Calculations on initially bare NiSi(010), in the setting Pnma, whose b is the shortest axis, after adsorbing 0.9 N per nm² (1.13 nm² cell) with r²SCAN+rVV10 (remark: a rebuilt layer, which a real surface needn't reach; the starting surface has a lower form) yield a pre-modification mean Bader charge of surface Si that becomes bonded to 1 added N of 0.30 e, a mean net atomic charge (Bader) after modification, surface Si with 1 added N neighbours of 1.16 e, a ⟨d(Si–Ni)⟩ of the intact back bonds before modification for surface Si bonded to 1 of the added N atoms of 2.386 Å and a post-modification average Si–Ni back-bond distance (unbroken bonds) at surface Si sites with 1 added N of 2.376 Å.
With r²SCAN+rVV10, we obtain for reconstructed hydroxylated tetragonal SrTiO$_3$(001) with SrO termination, μ2-OH bridging two Sr plus lattice OH, after adsorption of 0.8 HCl/nm² (simulation cell with a 1.21 nm² cross-section parallel to the surface) (remark: a rebuilt layer, which a real surface needn't reach) a pre-modification mean Bader charge of surface O that becomes bonded to 1 added H of -1.33 e, a mean net atomic charge (Bader) after modification, surface O with 1 added H neighbours of -1.27 e, a ⟨d(O–Sr)⟩ of the intact back bonds before modification for surface O bonded to 1 of the added H atoms of 2.533 Å and a post-modification average O–Sr back-bond distance (unbroken bonds) at surface O sites with 1 added H of 2.621 Å.
With r²SCAN+rVV10, we obtain for initially clean Si(111)-(2×2) adatom–rest-atom surface after adsorption of 11.7 Br atoms per nm² (simulation cell with a 1.53 nm² cross-section parallel to the surface) (remark: a rebuilt layer, which a real surface needn't reach; this coverage is unstable against its neighbours, or a lower structure was missed) a pre-modification mean Bader charge of surface Si that becomes bonded to 1 added Br of 0.04 e, a d$_{bb}$(Si–Si), mean over intact back bonds, before modification, surface Si bonded to 1 added Br of 2.389 Å and an average backbond length to Si after the modification for surface Si bound to 1 of the added Br (intact backbonds only) of 2.357 Å.
Calculations on Rh(100) + 13.9 S/nm² (adsorbed on the bare surface) (simulation cell with a 1.15 nm² cross-section parallel to the surface) with r²SCAN+rVV10 (remark: a rebuilt layer, which a real surface needn't reach; its electronic state is in doubt; r2SCAN+rVV10's magnetism here may be an artefact) yield a pre-modification mean Bader charge of surface Rh that becomes bonded to 2 added S of 0.05 e, a mean net atomic charge (Bader) after modification, surface Rh with 2 added S neighbours of 0.10 e, a d$_{bb}$(Rh–Rh), mean over intact back bonds, before modification, surface Rh bonded to 2 added S of 2.681 Å and an average backbond length to Rh after the modification for surface Rh bound to 2 of the added S (intact backbonds only) of 2.711 Å.
Calculations on surface-hydroxylated m-ZrO$_2$(001) having 7.5 bridging hydroxyls (OH) per nm² and then taking up 1.9 HCl/nm² (simulation cell with a 1.07 nm² cross-section parallel to the surface) with r²SCAN+rVV10 yield a pre-modification mean Bader charge of surface O that becomes bonded to 1 added H of -1.25 e, a mean net atomic charge (Bader) after modification, surface O with 1 added H neighbours of -1.29 e, a ⟨d(O–Zr)⟩ of the intact back bonds before modification for surface O bonded to 1 of the added H atoms of 1.991 Å and a post-modification average O–Zr back-bond distance (unbroken bonds) at surface O sites with 1 added H of 2.149 Å.
With r²SCAN+rVV10, we obtain for initially bare Al(100), after adsorbing 9.4 S per nm² (1.27 nm² cell) (remark: a rebuilt layer, which a real surface needn't reach) a ⟨q$_{Bader}$⟩ before modification, lifted surface Al bonded to 4 added S of 0.00 e, a ⟨q$_{Bader}$⟩ after modification, lifted surface Al bonded to 4 added S of 2.33 e, a mean Al–Al back-bond length before modification (intact bonds, lifted surface Al bonded to 4 added S) of 2.820 Å and an avg. d(Al–Al) of intact backbonds after modification (lifted surface Al bound to 4 added S) of 3.125 Å.
With r²SCAN+rVV10, we obtain for the HBr/α-Al$_2$O$_3$(1$\bar{1}$02) adsorption system (8.2 molecules nm⁻², initially clean surface) (simulation cell with a 1.22 nm² cross-section parallel to the surface) (remark: a rebuilt layer, which a real surface needn't reach) a pre-modification mean Bader charge of surface Al that becomes bonded to 1 added Br of 2.58 e, a mean net atomic charge (Bader) after modification, surface Al with 1 added Br neighbours of 2.57 e, a ⟨d(Al–O)⟩ of the intact back bonds before modification for surface Al bonded to 1 of the added Br atoms of 1.869 Å and a post-modification average Al–O back-bond distance (unbroken bonds) at surface Al sites with 1 added Br of 1.930 Å.
Calculations on GaN(10-10), with one OH on each top Ga and one H on each top N, after adsorbing 4.1 HCl per nm² (0.99 nm² cell) with r²SCAN+rVV10 (remark: a rebuilt layer, which a real surface needn't reach) yield a pre-modification mean Bader charge of surface N that becomes bonded to 1 added H of -1.62 e, a mean net atomic charge (Bader) after modification, surface N with 1 added H neighbours of -1.49 e, a ⟨d(N–Ga)⟩ of the intact back bonds before modification for surface N bonded to 1 of the added H atoms of 1.938 Å and a post-modification average N–Ga back-bond distance (unbroken bonds) at surface N sites with 1 added H of 1.938 Å.
Calculations on the InP(110) surface carrying 2.7 adsorbed bromine atoms per nm², with no adsorbates beforehand (simulation cell with a 1.47 nm² cross-section parallel to the surface) with r²SCAN+rVV10 (remark: a rebuilt layer, which a real surface needn't reach) yield a ⟨q$_{Bader}$⟩ before modification, lifted surface In bonded to 2 added Br of 0.87 e, a ⟨q$_{Bader}$⟩ after modification, lifted surface In bonded to 2 added Br of 1.16 e, a mean bond length before surface treatment for the retained back bonds to phosphorus of a lifted surface indium atom binding 2 added Br of 2.509 Å and an average length of the remaining back bonds to P on the modified surface, for lifted surface In binding 2 added Br of 2.591 Å.
With r²SCAN+rVV10, we obtain for initially bare rutile SnO2(110), after adsorbing 3.1 HBr per nm² (1.29 nm² cell) (remark: sensitive to the slab's thickness) a pre-modification mean Bader charge of surface O that becomes bonded to 1 added H of -1.22 e, a mean net atomic charge (Bader) after modification, surface O with 1 added H neighbours of -1.26 e, a ⟨d(O–Sn)⟩ of the intact back bonds before modification for surface O bonded to 1 of the added H atoms of 1.978 Å and a post-modification average O–Sn back-bond distance (unbroken bonds) at surface O sites with 1 added H of 2.105 Å.